DFT results

third intermediate in the aqueous cleavage of the Si-O bond of Si(CF3)(OH)2-OSiH3 (a cluster model of a low-k film or a silane's monolayer) by water (helped by H3PO4), 3 further explicit waters, etchant at 1 mol/L, associative path; at this point: adduct by ωB97M-V/SMD//B3LYP-D4 -> Si-O Wiberg bond order (bond to the leaving group) 0.36, intrinsic atomic orbital charge on the central Si 1.74 e, intrinsic atomic orbital charge on the leaving O -0.84 e
first transition state in the aqueous cleavage of the Si-O bond of SiF3-OAl(OH)3⁻ (a cluster model of a silicate of Al) by HF, 3 further explicit waters, etchant at 1 mol/L, associative path; at this point: Si-F forms by ωB97M-V/SMD//B3LYP-D4 -> Si-O Wiberg bond order (bond to the leaving group) 0.86, intrinsic atomic orbital charge on the central Si 2.07 e, intrinsic atomic orbital charge on the leaving O -1.06 e, Si-F Wiberg bond order (forming bond) 0.17
second intermediate in the aqueous cleavage of the Si-O bond of SiF3-OSi(OH)3 (a cluster model of SiO2) by water, no further explicit waters, etchant at 1 mol/L, associative path; at this point: adduct by ωB97M-V/SMD//B3LYP-D4 -> Si-O Wiberg bond order (bond to the leaving group) 0.32, intrinsic atomic orbital charge on the central Si 2.06 e, intrinsic atomic orbital charge on the leaving O -0.83 e
aqueous Si(OSiH3)2(O⁻)-OSiH3, before the bond indicated by the dash is attacked by ωB97M-V/SMD//B3LYP-D4 (remark: continuum solvation is poor at so high a charge) -> Si-O Wiberg bond order (bond to the leaving group) 0.65, intrinsic atomic orbital charge on the central Si 1.85 e, intrinsic atomic orbital charge on the leaving O -1.03 e, HOMO energy -9.798 eV, LUMO energy (may be a diffuse state) 0.889 eV
third transition state in the aqueous cleavage of the Si-O bond of Si(OH)3-OSi(CH3)3 (a cluster model of a silylated oxide or low-k film) by water, 3 further explicit waters, in pure water, associative path; at this point: Si-O breaks by ωB97M-V/SMD//B3LYP-D4 -> Si-O Wiberg bond order (bond to the leaving group) 0.22, intrinsic atomic orbital charge on the central Si 1.90 e, intrinsic atomic orbital charge on the leaving O -0.85 e
fourth transition structure for aqueous-phase cleavage of Si-O in SiF3-OSi(OH)3 by HF2⁻ ion, as a cluster model of SiO2, 1 further explicit water, etchant at 1 mol/L, associative path; at this point: Si-O breaks by ωB97M-V/SMD//B3LYP-D4 -> Si-O Wiberg bond order (bond to the leaving group) 0.04, intrinsic atomic orbital charge on the central Si 2.08 e, intrinsic atomic orbital charge on the leaving O -0.93 e
second activated complex formed as F⁻ breaks the Si–O bond of SiH(GeH3)2-OH (a cluster mimicking SiGe) in aqueous solution, 3 further explicit waters, etchant at 1 mol/L, associative path; at this point: Si-O breaks and 2 H transfers by ωB97M-V/SMD//B3LYP-D4 -> Si-O Wiberg bond order (bond to the leaving group) 0.15, intrinsic atomic orbital charge on the central Si 0.80 e, intrinsic atomic orbital charge on the leaving O -0.76 e
second transition state in the aqueous cleavage of the Si-O bond of Si(OH)2-O in the ring Si(OH)2O(SiH2O)3 (a cluster model of SiO2) by water (helped by NH3), 3 further explicit waters, etchant at 1 mol/L, associative path; at this point: Si-O breaks by ωB97M-V/SMD//B3LYP-D4 -> Si-O Wiberg bond order (bond to the leaving group) 0.25, intrinsic atomic orbital charge on the central Si 1.88 e, intrinsic atomic orbital charge on the leaving O -1.02 e
the fourth transition state in the aqueous cleavage of the Si-O bond of SiF3-OH by water (helped by H3PO4), 3 further explicit waters, etchant at 1 mol/L, associative path; at this point: Si-O breaks by ωB97M-V/SMD//B3LYP-D4 -> Si-O Wiberg bond order (bond to the leaving group) 0.25, intrinsic atomic orbital charge on the central Si 2.06 e, intrinsic atomic orbital charge on the leaving O -0.69 e
Si(OH)2F-OSi(OH)3 + H2O in water, first intermediate of Si-O bond hydrolysis (cluster model of SiO2), 6 further explicit waters, in pure water, associative path; at this point: adduct by ωB97M-V/SMD//B3LYP-D4 -> Si-O Wiberg bond order (bond to the leaving group) 0.69, intrinsic atomic orbital charge on the central Si 1.93 e, intrinsic atomic orbital charge on the leaving O -1.03 e
the second intermediate in the aqueous cleavage of the Si-O bond of Si(OSiH3)F2-OSiH3 (a cluster model of SiO2) by F⁻, 2 further explicit waters, etchant at 1 mol/L, associative path; at this point: adduct by ωB97M-V/SMD//B3LYP-D4 -> Si-O Wiberg bond order (bond to the leaving group) 0.55, intrinsic atomic orbital charge on the central Si 1.93 e, intrinsic atomic orbital charge on the leaving O -1.02 e
first intermediate in the aqueous cleavage of the Si-O bond of Si(NH2)3-OSiH3 (a cluster model of silicon oxynitride) by HO2⁻ (keeping its O-O bond), 3 further explicit waters, etchant at 1 mol/L, associative path; at this point: adduct by ωB97M-V/SMD//B3LYP-D4 -> Si-O Wiberg bond order (bond to the leaving group) 0.47, intrinsic atomic orbital charge on the central Si 1.74 e, intrinsic atomic orbital charge on the leaving O -1.02 e